At the LDA level, Zn and Si co-doped wurtzite AlN (8.33% and 8.33% of cation sites, respectively) (cell and ions relaxed to zero stress, one Al<sub>40</sub>Zn<sub>4</sub>Si<sub>4</sub>N<sub>48</sub> SQS cell, single ferroelectric domain) (remark: not checked against measurements) shows an elastic tensor component C<sub>11</sub> of 386 GPa, an elastic tensor component C<sub>12</sub> of 143 GPa, an elastic tensor component C<sub>13</sub> of 113 GPa, an elastic tensor component C<sub>33</sub> of 370 GPa and an elastic tensor component C<sub>44</sub> of 110 GPa.
At the PBEsol level, ZnO (wurtzite), Ca content 8.33% of cation sites ((0001) monodomain film, in-plane biaxial strain -1%, a single quasi-random Zn<sub>44</sub>Ca<sub>4</sub>O<sub>48</sub> configuration) (remark: not checked against measurements) shows an elastic tensor component C<sub>11</sub> of 192 GPa, an elastic tensor component C<sub>12</sub> of 122 GPa, an elastic tensor component C<sub>13</sub> of 111 GPa, an elastic tensor component C<sub>33</sub> of 204 GPa and an elastic tensor component C<sub>44</sub> of 32 GPa.
According to r²SCAN, Al<sub>0.67</sub>Sc<sub>0.33</sub>N (wurtzite), Gd content 16.7% of cation sites (cell and ions relaxed to zero stress, one Al<sub>24</sub>Sc<sub>16</sub>Gd<sub>8</sub>N<sub>48</sub> SQS cell, single ferroelectric domain) (remark: not checked against measurements) has an elastic tensor component C<sub>11</sub> of 248 GPa, an elastic tensor component C<sub>12</sub> of 140 GPa, an elastic tensor component C<sub>13</sub> of 125 GPa, an elastic tensor component C<sub>33</sub> of 180 GPa and an elastic tensor component C<sub>44</sub> of 88 GPa.
At the LDA level, wurtzite AlN with Sb on 8.33% of the cation sites (stress-free, one quasi-random Al44Sb4N48 cell, single domain) (remark: not checked against measurements) shows an elastic tensor component C<sub>11</sub> of 344 GPa, an elastic tensor component C<sub>12</sub> of 140 GPa, an elastic tensor component C<sub>13</sub> of 105 GPa, an elastic tensor component C<sub>33</sub> of 341 GPa and an elastic tensor component C<sub>44</sub> of 89 GPa.